First-principles data

crystal & symmetry & system & theory & result \\
\hline
HgCdSSe & R3m, No. 160 & -3% biaxial strain in the (0001) plane & SCAN & elastic strain energy 14.58 meV per atom; mean in-plane stress σ$_{∥}$ (positive = tensile) -2.838 GPa \\
In2GaP3 & Imm2 & -2.4% uniaxial strain along [001] & PET-OMat-S (machine-learned potential) & lowest zone-center optical phonon frequency (negative if imaginary) 67.41 cm-1 \\